First-principles data

crystal; space group; theory; result
orthorhombic silicon diarsenide; -; r²SCAN+rVV10; "mean phonon frequency ⟨ω⟩ for Si atoms 340 cm⁻¹; mean phonon frequency ⟨ω⟩ for As atoms 167 cm⁻¹"
Ca1 O8 V2 Zr1; #119; r2SCAN meta-GGA; "mean phonon frequency ⟨ω⟩ for Ca atoms 249 cm⁻¹; mean phonon frequency ⟨ω⟩ for Zr atoms 194 cm⁻¹; mean phonon frequency ⟨ω⟩ for V atoms 428 cm⁻¹; mean phonon frequency ⟨ω⟩ for O atoms 435 cm⁻¹"
CuRuF6; P-1; r2SCAN meta-GGA; "average phonon frequency 296 cm⁻¹; Debye characteristic temperature from the first moment of the phonon spectrum 568 K; largest frequency gap in the phonon band structure 52 cm⁻¹; vibrational zero-point energy 55.0 meV atom⁻¹; specific heat c_v at 298 K 0.589 kJ/(kg K)"
F5 O1 V2; #1; r²SCAN+U; "mean phonon frequency ⟨ω⟩ for V atoms 332 cm⁻¹; mean phonon frequency ⟨ω⟩ for O atoms 435 cm⁻¹; mean phonon frequency ⟨ω⟩ for F atoms 299 cm⁻¹"
Ba7 Cl2 F12; #174; r2SCAN meta-GGA; "mean phonon frequency ⟨ω⟩ for Ba atoms 106 cm⁻¹; mean phonon frequency ⟨ω⟩ for Cl atoms 136 cm⁻¹; mean phonon frequency ⟨ω⟩ for F atoms 217 cm⁻¹"
Ca2 Ga1 O6 Ru1; #14; r2SCAN meta-GGA; "mean phonon frequency ⟨ω⟩ for Ca atoms 215 cm⁻¹; mean phonon frequency ⟨ω⟩ for Ga atoms 221 cm⁻¹; mean phonon frequency ⟨ω⟩ for Ru atoms 270 cm⁻¹; mean phonon frequency ⟨ω⟩ for O atoms 421 cm⁻¹"
Te1 V3; #223; r2SCAN meta-GGA; "mean phonon frequency ⟨ω⟩ for V atoms 238 cm⁻¹; mean phonon frequency ⟨ω⟩ for Te atoms 166 cm⁻¹"
Mn2 O6 V1; #136; r²SCAN+U; "average phonon frequency 421 cm⁻¹; Debye characteristic temperature from the first moment of the phonon spectrum 807 K; largest frequency gap in the phonon band structure 0 cm⁻¹; vibrational zero-point energy 78.3 meV atom⁻¹; specific heat c_v at 298 K 0.619 kJ/(kg K)"
CaGe3; I4/mmm; r2SCAN meta-GGA; "mean phonon frequency ⟨ω⟩ for Ca atoms 155 cm⁻¹; mean phonon frequency ⟨ω⟩ for Ge atoms 121 cm⁻¹"
Ca6 N5 V1; #193; r2SCAN meta-GGA; "mean phonon frequency ⟨ω⟩ for Ca atoms 208 cm⁻¹; mean phonon frequency ⟨ω⟩ for V atoms 320 cm⁻¹; mean phonon frequency ⟨ω⟩ for N atoms 397 cm⁻¹"
cubic Laves phase LaAl2; Fd-3m; r2SCAN meta-GGA; "mean phonon frequency ⟨ω⟩ for La atoms 98 cm⁻¹; mean phonon frequency ⟨ω⟩ for Al atoms 216 cm⁻¹"
InWO4; Cmmm; r²SCAN+U; "mean phonon frequency ⟨ω⟩ for In atoms 180 cm⁻¹; mean phonon frequency ⟨ω⟩ for W atoms 182 cm⁻¹; mean phonon frequency ⟨ω⟩ for O atoms 461 cm⁻¹"
KAu(IO3)4; P1; r2SCAN meta-GGA; "mean phonon frequency ⟨ω⟩ for K atoms 121 cm⁻¹; mean phonon frequency ⟨ω⟩ for Au atoms 152 cm⁻¹; mean phonon frequency ⟨ω⟩ for I atoms 188 cm⁻¹; mean phonon frequency ⟨ω⟩ for O atoms 412 cm⁻¹"
As2 Ga2 O7 Sr1; #155; r2SCAN meta-GGA; "mean phonon frequency ⟨ω⟩ for Sr atoms 119 cm⁻¹; mean phonon frequency ⟨ω⟩ for Ga atoms 255 cm⁻¹; mean phonon frequency ⟨ω⟩ for As atoms 236 cm⁻¹; mean phonon frequency ⟨ω⟩ for O atoms 439 cm⁻¹"
cesium hexafluorozirconate; #164; r2SCAN meta-GGA; "mean phonon frequency ⟨ω⟩ for Cs atoms 61 cm⁻¹; mean phonon frequency ⟨ω⟩ for Zr atoms 232 cm⁻¹; mean phonon frequency ⟨ω⟩ for F atoms 248 cm⁻¹"
Sm2Zr2O7; Fd-3m; r2SCAN meta-GGA; "mean phonon frequency ⟨ω⟩ for Sm atoms 114 cm⁻¹; mean phonon frequency ⟨ω⟩ for Zr atoms 222 cm⁻¹; mean phonon frequency ⟨ω⟩ for O atoms 407 cm⁻¹"
skutterudite EuFe4Sb12; -; r2SCAN meta-GGA; "mean phonon frequency ⟨ω⟩ for Eu atoms 66 cm⁻¹; mean phonon frequency ⟨ω⟩ for Fe atoms 230 cm⁻¹; mean phonon frequency ⟨ω⟩ for Sb atoms 123 cm⁻¹"
BaAlGe; P-6m2; r2SCAN meta-GGA; "mean phonon frequency ⟨ω⟩ for Ba atoms 82 cm⁻¹; mean phonon frequency ⟨ω⟩ for Al atoms 221 cm⁻¹; mean phonon frequency ⟨ω⟩ for Ge atoms 133 cm⁻¹"
Cs3CdBr5; I4/mcm; r²SCAN+rVV10; "mean phonon frequency ⟨ω⟩ for Cs atoms 54 cm⁻¹; mean phonon frequency ⟨ω⟩ for Cd atoms 108 cm⁻¹; mean phonon frequency ⟨ω⟩ for Br atoms 81 cm⁻¹"
Zn(NO3)2·2H2O; P21/c; r²SCAN+rVV10; "mean phonon frequency ⟨ω⟩ for Zn atoms 157 cm⁻¹; mean phonon frequency ⟨ω⟩ for N atoms 938 cm⁻¹; mean phonon frequency ⟨ω⟩ for H atoms 1687 cm⁻¹; mean phonon frequency ⟨ω⟩ for O atoms 476 cm⁻¹"
Cu2 Mo1 O5; #12; r2SCAN meta-GGA; "mean phonon frequency ⟨ω⟩ for Cu atoms 189 cm⁻¹; mean phonon frequency ⟨ω⟩ for Mo atoms 288 cm⁻¹; mean phonon frequency ⟨ω⟩ for O atoms 431 cm⁻¹"
Ba3FeRu2O9; P63/mmc; r²SCAN+U; "average phonon frequency 297 cm⁻¹; Debye characteristic temperature from the first moment of the phonon spectrum 570 K; largest frequency gap in the phonon band structure 53 cm⁻¹; vibrational zero-point energy 55.3 meV atom⁻¹; specific heat c_v at 298 K 0.378 kJ/(kg K)"
Ba4 F2 O3; #12; r2SCAN meta-GGA; "mean phonon frequency ⟨ω⟩ for Ba atoms 98 cm⁻¹; mean phonon frequency ⟨ω⟩ for O atoms 251 cm⁻¹; mean phonon frequency ⟨ω⟩ for F atoms 202 cm⁻¹"
Al1 Ga1 Mg1 Se2 Te2; #5; r²SCAN+rVV10; "mean phonon frequency ⟨ω⟩ for Mg atoms 230 cm⁻¹; mean phonon frequency ⟨ω⟩ for Ga atoms 169 cm⁻¹; mean phonon frequency ⟨ω⟩ for Al atoms 300 cm⁻¹; mean phonon frequency ⟨ω⟩ for Te atoms 105 cm⁻¹; mean phonon frequency ⟨ω⟩ for Se atoms 140 cm⁻¹"